Simulation summary

Task: estimate the rVV10 result for Sb-site vanadium in SnSb$_2$Te$_4$ (R$\bar{3}$m, rhombohedral) (substitution level 1/8) (remark: doubtful).
Answer: net spin magnetization integrated over the cell 2 μB

Q: What does r²SCAN+rVV10+SOC give for La10Ge3As3 (P-62m)?
A: The DOS near E$_F$ (about ±0.4 eV) is 0.915 states/eV per atom.

Q: What does DFT (PBEsol) give for a Sn$_5$As$_4$P(100) slab (I4/mmm, tetragonal) (t$_{film}$ = 6.0 Å) (remark: doubtful: the cell's symmetry or starting geometry may have kept it from a lower structure)?
A: The DOS near E$_F$ (about ±0.2 eV) is 0.604 states/eV per atom.

Task: estimate the hybrid DFT (HSE06) result for a CdZn$_3$S$_3$Te(010) slab (Cm, monoclinic) (t$_{film}$ = 4.0 Å).
Answer: electron affinity (EA) 2.88 eV

Q: What does DFT (r2SCAN) give for Ag-site Pd (Pd$_{Ag}$) in Ba$_3$Au$_3$Ag$_2$ (P2$_1$/m, monoclinic) (substitution level 1/8)?
A: The DOS near E$_F$ (about ±0.4 eV) is 0.423 states/eV per atom.

Task: estimate the DFT (r2SCAN) result for Ge-site P (P$_{Ge}$) (site 2 of 7) in Sn$_3$Ge$_7$Si$_6$ (Cm, monoclinic) (substitution level 1/14) (remark: doubtful).
Answer: DOS near E$_F$ (about ±0.4 eV) 0.154 states/eV per atom

Q: What does DFT-LDA give for KNCO (R3m, rhombohedral)?
A: The calculated widest band gap in the vicinity of the Fermi level is 4.260 eV and the calculated HOMO-LUMO energy gap ΔE$_{HL}$ is 4.260 eV.

Task: estimate the SevenNet-0 (machine-learned potential) result for ScGaO$_3$ (P6$_3$/mmc, hexagonal).
Answer: formation energy -2.49 eV atom⁻¹

Task: estimate the hybrid DFT (HSE06) result for a neutral Ga-on-Al antisite in In2GaAlAs4 (I-42m) (40-atom cell).
Answer: calculated widest band gap in the vicinity of the Fermi level 1.082 eV and calculated HOMO-LUMO energy gap ΔE$_{HL}$ 1.082 eV

Task: estimate the DFT (r2SCAN) result for the neutral N vacancy (V$_{N}$) (site 1 of 5) in In$_8$N$_5$As$_3$ (P3m1, trigonal) (48-atom supercell, referenced to the pure elements).
Answer: formation enthalpy 0.48 eV

Q: What does DFT (PBEsol) give for Nb$_4$InC$_2$Se (P$\bar{6}$m2, hexagonal) (remark: without LO-TO splitting)?
A: The maximum zone-center phonon frequency (no LO-TO splitting) is 649 cm-1.

Q: What does DFT (r2SCAN) give for a CuGeAsS(11$\bar{2}$0) slab (R3m, rhombohedral) (t$_{film}$ = 9.6 Å)?
A: The average nearest-neighbor distance is 2.270 Å, the separation of the film's two opposite outermost atomic planes is 8.141 Å and the closest atom–atom distance is 2.168 Å.

Task: estimate the r²SCAN+rVV10 result for FrSrF$_3$ (Pm$\bar{3}$m, cubic).
Answer: calculated widest band gap in the vicinity of the Fermi level 6.838 eV and calculated HOMO-LUMO energy gap ΔE$_{HL}$ 6.838 eV

Q: What does SevenNet-l3i5 (machine-learned potential) give for Co8Fe3Ru3Ni2 (Fmm2)?
A: The highest Γ-point phonon frequency of the simulation cell is 322.1 cm-1.

Task: estimate the DFT (PBEsol) result for an YWC$_2$(110) slab (Pnma, orthorhombic) (t$_{film}$ = 7.2 Å).
Answer: E$_{surf}$ 2.63 J/m2

Task: estimate the r²SCAN+SOC result for W$_3$Ru (Pm$\bar{3}$n, cubic).
Answer: DOS near E$_F$ (about ±0.4 eV) 0.893 states/eV per atom

Task: estimate the DFT (r2SCAN) result for a (100) film of Ti2Pd2Ag (about 15 Å thick (on the ordered crystal's own axes), with Cu for the outermost Pd).
Answer: DOS near E$_F$ (about ±0.2 eV) 0.831 states/eV per atom, spin polarization P close to the Fermi level 15.33 % and maximum site-projected spin moment 1.344 μB

Task: estimate the hybrid DFT (HSE06) result for CaTlTeI (R3m, rhombohedral) (remark: doubtful: it includes the strain energy of another functional's geometry).
Answer: formation energy -1.29 eV atom⁻¹

Q: What does DFT (r2SCAN) give for Cl-site S (S$_{Cl}$) in Cs$_2$AgAuCl$_2$Br$_4$ (I4/mmm, tetragonal) (substitution level 1/8)?
A: The cell parameter a is 7.665 Å, the unit cell dimension c is 11.27 Å, the average distance from the dopant atom to the nearest neighboring atom is 2.303 Å and the volume change per atom is -0.110 %.

Q: What does r²SCAN+SOC give for a TiTaMo$_2$(110) slab (P4mm, tetragonal) (t$_{film}$ = 4.4 Å) (remark: doubtful: it includes the strain energy of another functional's geometry)?
A: The E$_{surf}$ is 2.65 J/m2.

Q: What does r²SCAN0 give for NaHg$_2$GaO$_4$ (I$\bar{4}$2m, tetragonal)?
A: The volume per atom is 15.1 Å³ per atom.

Task: estimate the DFT (PBEsol) result for a NbCrP(10$\bar{1}$0) slab (P$\bar{6}$2m, hexagonal) (t$_{film}$ = 22.1 Å).
Answer: DOS near E$_F$ (about ±0.2 eV) 0.780 states/eV per atom, spin polarization P close to the Fermi level -3.67 % and maximum site-projected spin moment 0.717 μB

Q: What does DFT-LDA give for a neutral H interstitial defect (H$_{i}$) in Ti$_2$Ge (P4/nmm, tetragonal) (24-site supercell, μ_Ti at the Ti-rich limit) (remark: doubtful: it includes the strain energy of another functional's geometry)?
A: The formation enthalpy is -1.05 eV.

Q: What does DFT (PBEsol) give for a neutral N interstitial defect (N$_{i}$) in Sr$_2$Au (I4/mcm, tetragonal) (24-site supercell, μ_Au at the Au-rich limit)?
A: The formation enthalpy is -1.24 eV.

Q: What does DFT (r2SCAN) give for a Hf$_2$Nb$_3$C$_2$N$_3$(100) slab (C2/m, monoclinic) (t$_{film}$ = 4.6 Å)?
A: The calculated electronic band gap is 0.00 eV.

Task: estimate the DFT (PBEsol) result for a (100) film of BaMgAsF (about 11 Å thick (on the ordered crystal's own axes), with Bi for the outermost As).
Answer: ionization potential 3.16 eV

Task: estimate the hybrid DFT (HSE06) result for Ge2Sb4STe7 (Cm).
Answer: calculated HOMO-LUMO energy gap ΔE$_{HL}$ 0.145 eV

Task: estimate the SevenNet-0 (machine-learned potential) result for La$_2$YSc (R3m, rhombohedral).
Answer: lowest zone-centre optic mode frequency (negative when imaginary) 25.00 cm-1

Task: estimate the PET-MAD-S 1.6 (machine-learned potential) result for C-site N (N$_{C}$) in Zr$_3$V$_3$C (Fd$\bar{3}$m, cubic) (substitution level 1/4).
Answer: substitution energy E$_{sub}$ -2.28 eV

Q: What does r²SCAN+D4 give for a neutral Cs vacancy in CsAuCdSe2 (C2/m) (30-atom cell, from the pure elements)?
A: The formation enthalpy is 3.70 eV.

Q: What does DFT (r2SCAN) give for Fe$_2$Ni$_7$ (P$\bar{3}$1m, trigonal)?
A: The total magnetic moment per atom is 1.19 μB/atom.

Task: estimate the DFT (PBEsol) result for P-site Si (Si$_{P}$) (site 3 of 3) in Ga$_3$Al$_2$P$_5$ (C2, monoclinic) (substitution level 1/15).
Answer: substitution energy E$_{sub}$ 2.11 eV